Simulation summary

Crystal & Case & Theory & Remark & Result \\
\hline
an O vacancy near the interface of amorphous Al2O3 on ZnO(11-20) & 4.2 Å into the amorphous Al2O3 from interface 2, at a site bonded to 3 Al & DFT-HSE06 & one site in one model; this method missed its lab check & a$_{iso}$ (27Al, atom with the most spin, q = +1) 496.9 MHz \\
Al≡Si3 in place of •C≡Si3 near the {0001} 4H-SiC–SiO$_{2}$ interface & 0.9 Å inside 4H-SiC from interface 2, SiO$_{2}$/4H-SiC on the (000$\bar{1}$) C face & DFT-HSE06 & one site in one model; its depth differs with its charge; this method missed its lab check & a$_{iso}$ (27Al, atom with the most spin, q = +3) 1868.2 MHz \\